First-principles data

When a-N12O7Si81 (ρ = 2.475 g/cm³) is calculated with r2SCAN+rVV10 (remark: a learned potential made the glass), the electronic contribution to the dielectric constant is 15.5 and the ε(0) is 18.2. We ran r2SCAN+rVV10 on a-Zn0.54Ga0.23In0.23O1.23 (remark: a learned potential made the glass) and found that its electronic contribution to the dielectric constant is 4.13 and its ε(0) is 13.1. We ran r2SCAN+rVV10 on a-Hf0.6Si0.4OxNy (N/(N+O) = 0.5) (remark: a learned potential made the glass) and found that its electronic contribution to the dielectric constant is 4.77 and its ε(0) is 16.2. We ran r2SCAN+rVV10 on a-Hf0.59Si0.41O2 (remark: a learned potential made the glass) and found that its electronic contribution to the dielectric constant is 3.33 and its ε(0) is 11.4. We ran r2SCAN+rVV10 on a-Si0.83Al0.17OxNy (N/(N+O) = 0.05) (remark: a learned potential made the glass) and found that its electronic contribution to the dielectric constant is 2.37 and its ε(0) is 4.87. When a-La0.4Sr0.36Zr0.24O1.44 is calculated with r2SCAN+rVV10 (remark: a learned potential made the glass), the electronic contribution to the dielectric constant is 3.94 and the ε(0) is 22.1. We ran r2SCAN+rVV10 on a-In0.38Sn0.36Al0.18Hf0.08O1.72 (remark: a learned potential made the glass) and found that its electronic contribution to the dielectric constant is 4.12 and its ε(0) is 14.7. We ran r2SCAN+rVV10 on a-B0.53Mg0.47OxNy (N/(N+O) = 0.32) (remark: a learned potential made the glass) and found that its electronic contribution to the dielectric constant is 2.95 and its ε(0) is 8.68. When a-Ge12Se35Si15Te38 is calculated with r2SCAN+rVV10 (remark: a learned potential made the glass), the electronic contribution to the dielectric constant is 8.54 and the ε(0) is 14.5. We ran r2SCAN+rVV10 on a-Si0.52Ca0.29P0.11B0.08O1.725 (remark: a learned potential made the glass) and found that its electronic contribution to the dielectric constant is 2.44 and its ε(0) is 6.52. When a-Zr0.3333O0.6667 is calculated with r2SCAN+rVV10 (remark: a learned potential made the glass), the electronic contribution to the dielectric constant is 4.81 and the ε(0) is 24.3. We ran r2SCAN+rVV10 on a-Ti0.51Mg0.49O1.51 (remark: a learned potential made the glass) and found that its electronic contribution to the dielectric constant is 4.25 and its ε(0) is 20.9. We ran r2SCAN+rVV10 on a-Hf0.56Nb0.44O2.22 (remark: a learned potential made the glass) and found that its electronic contribution to the dielectric constant is 4.45 and its ε(0) is 19.6. When a-Ti0.35Zr0.06Te0.59O2 is calculated with r2SCAN+rVV10 (remark: a learned potential made the glass), the electronic contribution to the dielectric constant is 4.85 and the ε(0) is 23.6. We ran r2SCAN+rVV10 on a-Zn0.4Sn0.23Al0.21In0.16O1.415 (remark: a learned potential made the glass) and found that its electronic contribution to the dielectric constant is 3.93 and its ε(0) is 13.9. When amorphous B57Li35Al8 oxide is calculated with r2SCAN+rVV10 (remark: a learned potential made the glass), the electronic contribution to the dielectric constant is 2.38 and the ε(0) is 5.77. We ran r2SCAN+rVV10 on a-Si0.41B0.34Na0.25O1.455 (remark: a learned potential made the glass) and found that its electronic contribution to the dielectric constant is 2.22 and its ε(0) is 5.51. We ran r2SCAN+rVV10 on a-Si0.5B0.22Zn0.18Al0.1O1.66 (remark: a learned potential made the glass; the cells have voids) and found that its electronic contribution to the dielectric constant is 2.37 and its ε(0) is 5.26. When a-P5S27Se68 is calculated with r2SCAN+rVV10 (remark: a learned potential made the glass), the electronic contribution to the dielectric constant is 6.28 and the ε(0) is 7.71. We ran r2SCAN+rVV10 on a-Si0.65La0.35OxNy (N/(N+O) = 0.55) (remark: a learned potential made the glass) and found that its electronic contribution to the dielectric constant is 4.10 and its ε(0) is 14.7. When a-Hf0.73Al0.27OxNy (N/(N+O) = 0.4) is calculated with r2SCAN+rVV10 (remark: a learned potential made the glass), the electronic contribution to the dielectric constant is 5.20 and the ε(0) is 22.4. We ran r2SCAN+rVV10 on a-Ti0.9Bi0.1O1.95 (remark: a learned potential made the glass) and found that its electronic contribution to the dielectric constant is 5.70 and its ε(0) is 33.0. When a-Y0.53Lu0.27Hf0.2O1.6 is calculated with r2SCAN+rVV10 (remark: a learned potential made the glass), the electronic contribution to the dielectric constant is 4.02 and the ε(0) is 19.1. We ran r2SCAN+rVV10 on non-crystalline (SnO2)0.488(In2O3)0.22(SiO2)0.293 (remark: a learned potential made the glass) and found that its electronic contribution to the dielectric constant is 3.80 and its ε(0) is 13.5. We ran r2SCAN+rVV10 on a-As26Ge40Se34 (remark: a learned potential made the glass) and found that its electronic contribution to the dielectric constant is 13.8 and its ε(0) is 20.7. We ran r2SCAN+rVV10 on amorphous Ge17Sn14Se69 (remark: a learned potential made the glass) and found that its electronic contribution to the dielectric constant is 7.29 and its ε(0) is 12.4. When a-Si0.5K0.3P0.2O1.65 is calculated with r2SCAN+rVV10 (remark: a learned potential made the glass), the electronic contribution to the dielectric constant is 2.19 and the ε(0) is 5.66. When a-Al0.56Zr0.39Ti0.05O1.72 is calculated with r2SCAN+rVV10 (remark: a learned potential made the glass), the electronic contribution to the dielectric constant is 3.75 and the ε(0) is 15.1. We ran r2SCAN+rVV10 on a-Zr0.48Ta0.29Al0.18Si0.05O2.055 (remark: a learned potential made the glass) and found that its electronic contribution to the dielectric constant is 4.15 and its ε(0) is 18.9. When a-Si0.65B0.35OxNy (N/(N+O) = 0.21) is calculated with r2SCAN+rVV10 (remark: a learned potential made the glass; the cells have voids), the electronic contribution to the dielectric constant is 2.46 and the ε(0) is 4.32. We ran r2SCAN+rVV10 on a-Si0.56Mg0.32Al0.12O1.62 (remark: a learned potential made the glass) and found that its electronic contribution to the dielectric constant is 2.48 and its ε(0) is 7.07. When amorphous Al79Zr21 oxide is calculated with r2SCAN+rVV10 (remark: a learned potential made the glass), the electronic contribution to the dielectric constant is 3.29 and the ε(0) is 12.9.